First-principles data

compound	space group	functional	result
sodium neptunium tantalum oxide (NaNpTaO6)	P-31c, trigonal	r²SCAN shifted to the HSE06 gap	long-wavelength index of refraction 2.02; ε_inf 4.09; real part of the complex refractive index at 589 nm 2.08; long-wavelength birefringence 0.285; optical anisotropy Δn (589 nm) 0.317; Abbe coefficient 26
C6H4O2NCl	P-1	r²SCAN+rVV10 shifted to the HSE06 gap	long-wavelength index of refraction 1.79; ε_inf 3.21; real part of the complex refractive index at 589 nm 1.84; long-wavelength birefringence 0.471; optical anisotropy Δn (589 nm) 0.522; Abbe coefficient 23
Li3CuO2F2	Cmmm, orthorhombic	r²SCAN shifted to the HSE06 gap	long-wavelength index of refraction 1.87; ε_inf 3.48; real part of the complex refractive index at 589 nm 1.94; long-wavelength birefringence 0.568; optical anisotropy Δn (589 nm) 0.671; Abbe coefficient 15
NdPS	Pnma	r²SCAN shifted to the HSE06 gap	long-wavelength index of refraction 3.09; ε_inf 9.58; real part of the complex refractive index at 589 nm 3.40; long-wavelength birefringence 0.158; optical anisotropy Δn (589 nm) 0.501; photon energy hν at the 1 per micron onset of direct absorption 1.45 eV
thallium silver iridium chloride (Tl2AgIrCl6)	Fm-3m, cubic	r²SCAN+rVV10 shifted to the HSE06 gap	long-wavelength index of refraction 2.21; ε_inf 4.88; real part of the complex refractive index at 589 nm 2.31; photon energy hν at the 1 per micron onset of direct absorption 3.82 eV; computed offset of the absorption onset above the band gap 1.62 eV; photon energy hν at the 10 per micron onset of direct absorption 4.05 eV
Cs2Tl3F5	C2/m	r²SCAN shifted to the HSE06 gap	long-wavelength index of refraction 1.83; ε_inf 3.35; real part of the complex refractive index at 589 nm 1.89; long-wavelength birefringence 0.040; optical anisotropy Δn (589 nm) 0.068; Abbe coefficient 18
potassium sodium thallium chloride (K3Na2TlCl6)	C2/m, monoclinic	r²SCAN+rVV10 shifted to the HSE06 gap	long-wavelength index of refraction 1.67; ε_inf 2.79; real part of the complex refractive index at 589 nm 1.70; long-wavelength birefringence 0.013; optical anisotropy Δn (589 nm) 0.013; Abbe coefficient 33
C16H10O6	P21/c	r²SCAN+rVV10 shifted to the HSE06 gap	long-wavelength index of refraction 1.78; ε_inf 3.18; real part of the complex refractive index at 589 nm 1.83; long-wavelength birefringence 0.344; optical anisotropy Δn (589 nm) 0.382; Abbe coefficient 22
cesium rubidium neptunium oxide (Cs2RbNpO5)	Immm, orthorhombic	r²SCAN shifted to the HSE06 gap	long-wavelength index of refraction 1.87; ε_inf 3.49; real part of the complex refractive index at 589 nm 1.92; long-wavelength birefringence 0.041; optical anisotropy Δn (589 nm) 0.035; Abbe coefficient 21
CaGaO(BO3)	Ccc2, orthorhombic	r²SCAN shifted to the HSE06 gap	long-wavelength index of refraction 1.62; ε_inf 2.64; real part of the complex refractive index at 589 nm 1.64; long-wavelength birefringence 0.029; optical anisotropy Δn (589 nm) 0.030; Abbe coefficient 58
calcium chromium nitride (Ca4CrN4)	P-1, triclinic	r²SCAN shifted to the HSE06 gap	long-wavelength index of refraction 2.62; ε_inf 6.86; real part of the complex refractive index at 589 nm 2.86; long-wavelength birefringence 0.228; optical anisotropy Δn (589 nm) 0.673; photon energy hν at the 1 per micron onset of direct absorption 1.69 eV
FrNa2Bi intermetallic	Pmmn, orthorhombic	r²SCAN+rVV10 shifted to the HSE06 gap	long-wavelength index of refraction 3.09; ε_inf 9.54; real part of the complex refractive index at 589 nm 3.69; long-wavelength birefringence 0.281; optical anisotropy Δn (589 nm) 0.591; photon energy hν at the 1 per micron onset of direct absorption 0.51 eV